Calculated properties

Crystal	Space group	System	Theory	Remark	Result
CdSiP2	R3m	(11-20) surface, 5.9 Å film	DFT-PBEsol	-	electronic density of states near the Fermi level (within about 0.2 eV) 0.473 states/eV per atom
orthorhombic MoTi	Cmmm	(010)-oriented surface, 4.6 Å thick film	DFT (LDA)	-	electronic density of states near the Fermi level (within about 0.2 eV) 1.032 states/eV per atom
trigonal CTaW	P3m1	-	DFT-PBE	-	electronic density of states near the Fermi level (within about 0.2 eV) 0.326 states/eV per atom; mean Fermi speed 6.738 10⁵ m/s
trigonal BiIn2Te3	P-3m1	-	DFT-PBEsol	doubtful	electronic density of states near the Fermi level (within about 0.2 eV) 0.425 states/eV per atom
monoclinic Cu5Ni2	C2/m	(100)-oriented surface, 8.2 Å thick film	DFT-PBEsol	-	electronic density of states near the Fermi level (within about 0.2 eV) 0.663 states/eV per atom
monoclinic HfSi2Ti	P2_1/m	(110)-oriented surface, 6.0 Å thick film	DFT-r2SCAN	-	electronic density of states near the Fermi level (within about 0.2 eV) 0.675 states/eV per atom
trigonal C3NbTa2	P-3m1	(10-10)-oriented surface, 5.5 Å thick film	DFT-PBE	-	electronic density of states near the Fermi level (within about 0.2 eV) 0.362 states/eV per atom
Ni	Fm-3m	(111) surface, 8.1 Å film	DFT-PBE	-	electronic density of states near the Fermi level (within about 0.2 eV) 1.769 states/eV per atom; degree of spin polarisation around EF -80.50 %; largest single-site spin moment (m_max) 0.742 μ_B
monoclinic FeNbTe3	P2_1/m	two-dimensional crystal, thickness of 2 layers	PBE+D3(BJ)	-	electronic density of states near the Fermi level (within about 0.2 eV) 0.423 states/eV per atom; degree of spin polarisation around EF 0.92 %; largest single-site spin moment (m_max) 2.141 μ_B
hexagonal trisilver arsenide (Ag3As)	P6_3/mmc	(0001)-oriented surface, 7.2 Å thick film	DFT-r2SCAN	-	electronic density of states near the Fermi level (within about 0.2 eV) 0.322 states/eV per atom
Ta2VC3	P-3m1	(10-10) surface, 8.1 Å film	DFT-PBE	-	electronic density of states near the Fermi level (within about 0.2 eV) 0.430 states/eV per atom
ruthenium monoaluminide (RuAl)	-	(110)-oriented film, ~11 Å thick	DFT-PBE	-	electronic density of states near the Fermi level (within about 0.2 eV) 0.997 states/eV per atom
orthorhombic CoGeNiSi	Pmm2	(110)-oriented surface, 8.9 Å thick film	WC	doubtful: the cells may differ in a second way, such as a distortion that only some of them made, so their differences needn't come from the stated change	electronic density of states near the Fermi level (within about 0.2 eV) 0.664 states/eV per atom
orthorhombic CGe2Si2Sn	Imm2	(010)-oriented surface, 7.7 Å thick film	DFT-PBE	-	electronic density of states near the Fermi level (within about 0.2 eV) 0.402 states/eV per atom
tetragonal Pd2Sb2Y	P4/nmm	(100)-oriented surface, 4.5 Å thick film	DFT-PBEsol	-	electronic density of states near the Fermi level (within about 0.2 eV) 0.375 states/eV per atom
monoclinic In2Ni3Sb2	C2/m	(001)-oriented surface, 9.9 Å thick film	DFT (LDA)	-	electronic density of states near the Fermi level (within about 0.2 eV) 0.456 states/eV per atom
MoReS4	Cm	-	WC	-	electronic density of states near the Fermi level (within about 0.2 eV) 0.433 states/eV per atom
tetragonal MoNW	I4_1md	-	DFT-PBE	-	electronic density of states near the Fermi level (within about 0.2 eV) 0.623 states/eV per atom
Hf2Zr2CN3	R3m	(11-20) surface, 4.8 Å film	DFT-PBE	-	electronic density of states near the Fermi level (within about 0.2 eV) 0.538 states/eV per atom
WVS3Te	Pmn21	sheet, 1 layer	optB88-vdW	-	electronic density of states near the Fermi level (within about 0.2 eV) 0.570 states/eV per atom
tetragonal CuZr2	I4/mmm	-	DFT-PBEsol	-	electronic density of states near the Fermi level (within about 0.2 eV) 0.593 states/eV per atom; mean Fermi speed 4.162 10⁵ m/s
orthorhombic CoRu	Cmcm	(001)-oriented surface, 7.8 Å thick film	DFT-PBEsol	-	electronic density of states near the Fermi level (within about 0.2 eV) 1.484 states/eV per atom; degree of spin polarisation around EF -5.68 %; largest single-site spin moment (m_max) 1.331 μ_B
rock-salt ScBi	Fm-3m	(001) surface, 14.9 Å film	vdW-DF-cx	-	electronic density of states near the Fermi level (within about 0.2 eV) 0.193 states/eV per atom
BaSr	-	(010)-oriented film, slab thickness ca. 13 Å, Miller indices {110} in the underlying cubic lattice, K substitution at the outermost Ba positions	DFT-PBEsol	-	electronic density of states near the Fermi level (within about 0.2 eV) 1.163 states/eV per atom
Ta2WN3	P-62m	(10-10) surface, 17.9 Å film	DFT-PBE	-	electronic density of states near the Fermi level (within about 0.2 eV) 0.420 states/eV per atom
monoclinic CuIn2	C2/m	(010)-oriented surface, 5.3 Å thick film	DFT (LDA)	doubtful	electronic density of states near the Fermi level (within about 0.2 eV) 0.502 states/eV per atom
fcc ruthenium metal	-	(111)-oriented surface, 10.9 Å thick film	WC	-	electronic density of states near the Fermi level (within about 0.2 eV) 1.239 states/eV per atom
TiRu2Al	P4/mmm	(110) surface, 6.4 Å film	DFT-r2SCAN	-	electronic density of states near the Fermi level (within about 0.2 eV) 0.798 states/eV per atom
monoclinic AuSb2Sn2	C2/c	(001)-oriented surface, 13.0 Å thick film	DFT-PBEsol	-	electronic density of states near the Fermi level (within about 0.2 eV) 0.404 states/eV per atom
cobalt distannide (CoSn2)	-	(101)-oriented film, roughly 8 Å in thickness, outermost Sn sites occupied by Si	PW91	-	electronic density of states near the Fermi level (within about 0.2 eV) 0.719 states/eV per atom
MoSn2S6	C2/m	sheet, 1 layer	vdW-DF	-	electronic density of states near the Fermi level (within about 0.2 eV) 0.452 states/eV per atom; degree of spin polarisation around EF 46.95 %; largest single-site spin moment (m_max) 0.765 μ_B
hexagonal SSeTi	P6_3mc	two-dimensional crystal, thickness of 3 layers	DFT (LDA)	-	electronic density of states near the Fermi level (within about 0.2 eV) 0.272 states/eV per atom